{"formula": "oxygen vacancy with incorporated fluorine near the interface between amorphous Al₂O₃ and the amorphous InGaZnO₄ beneath it", "case": "5.1 Å into the amorphous Al2O3 from interface 1", "xc": "r2SCAN", "remark": "one site in one model; a nearby site is lower; a lower state of another sort isn't counted; a lower structure may be missing; not checked against measurements", "binding energy (positive if bound) relative to interstitial F 4.2 Å into the amorphous Al2O3 (Fermi level at the VBM of amorphous InGaZnO4) [eV]": 2.35, "binding energy (positive if bound) relative to interstitial F 4.2 Å into the amorphous Al2O3 (Fermi level at mid-gap of amorphous InGaZnO4) [eV]": 2.35, "binding energy (positive if bound) relative to interstitial F 4.2 Å into the amorphous Al2O3 (Fermi level at the CBM of amorphous InGaZnO4) [eV]": 2.35}